barium hexafluoroplumbate(IV) (space group R-3m, rhombohedral); PBE0; calculated minimum direct band gap: 6.30 eV; theoretical density: 5.89 g/cm3
Hf$_{3}$TeSe$_{2}$S$_{3}$ (space group Cc, monoclinic); r²SCAN+rVV10; calculated minimum direct band gap: 1.48 eV
La$_{2}$CCl$_{2}$ (space group P-3m1, trigonal); DFT (PBE); calculated minimum direct band gap: 0.52 eV
CsClO4 (space group F-43m); HSE06 hybrid DFT; calculated minimum direct band gap: 7.23 eV